DFT results

According to r²SCAN on HSE06 geometries, a Tc dopant on an Al site in corundum (aluminum oxide) (charge 0, spin 1, about C1 symmetry, nucleus: O with 3 Al at 1.83 to 1.98 Å and 1 Tc at 2.00 Å, 2.0 Å from the atom with the most spin) (remark: in a test radical the isotropic part was over 25% off the all-electron value) has an isotropic ¹⁷O hyperfine coupling a of -5.10 MHz and an axial ¹⁷O hyperfine coupling b (A∥ = a + 2b) of 2.92 MHz.
At the r²SCAN on HSE06 geometries level, a complex of the H interstitial and a W dopant on a Hf site in monoclinic hafnia in P21/c (charge 0, spin 1/2, about C1 symmetry, nucleus: O with 1 H at 2.07 Å, 3 Hf at 2.09 to 2.26 Å and 1 W at 2.13 Å, 2.13 Å from the atom with the most spin) (remark: in a test radical the isotropic part was over 25% off the all-electron value) shows an isotropic ¹⁷O hyperfine coupling a of 0.13 MHz and an axial ¹⁷O hyperfine coupling b (A∥ = a + 2b) of -3.85 MHz.